Calculated properties

tetragonal CdBe3Se4 (I-42m, #121) was studied in r2SCAN+rVV10, where its density ρ equals 4.85 g/cm3, its energy above the lowest-energy combination of other phases equals 52 meV per atom and its cohesive energy E_c equals 3.81 eV per atom. Within r2SCAN+U, kutnohorite CaMn(CO3)2 is found to have a magnetization M of 0.00 μB per atom. monoclinic Bi2O(SeO3)(SeO4) (P21/c, #14) was studied in HSE06+D3, where its calculated VBM–CBM gap equals 4.18 eV. Within the study of doping limits (r2SCAN+rVV10, against HSE06's band edges), CuGa5S8 (P-42m) is found to have a p-type doping limit above the VBM of 0.40 eV, an n-type doping limit (E_CBM − E_F) of 0.76 eV and a lower of the n-type and p-type doping limits of 0.40 eV. Within r²SCAN, tetragonal Mg31Zn8RuO40 (P4/m, #83) is found to have a magnetization M of 0.00 μB per atom. Within r²SCAN, orthorhombic Ni7AlP (Pmmm, #47) is found to have a density ρ of 7.83 g/cm3, a cohesive energy E_c of 4.75 eV per atom and a DOS at E_F of 0.727 per eV per atom. orthorhombic Ca2Ta(PO4)3 (Fddd, #70) was studied in r²SCAN, where its density ρ equals 4.50 g/cm3, its energy above the lowest-energy combination of other phases equals 49 meV per atom and its cohesive energy E_c equals 5.99 eV per atom. Within r²SCAN, tetragonal HfSn2GeO8 (I-42m, #121) is found to have a heat of formation of -2.27 eV per atom. Zr4Mo3C2N2 (I4/mmm) was studied in r²SCAN, where its magnetization M equals 0.00 μB per atom. Co5O6(OH)4 (Pnma) was studied in r2SCAN+U, where its V/N equals 7.5 Å3/atom. Within r²SCAN, hexagonal Pt3B (P6322, #182) is found to have a V/N of 13.7 Å3/atom. Within r²SCAN, monoclinic Ac2BeO4 (P21/c, #14) is found to have a V/N of 13.7 Å3/atom.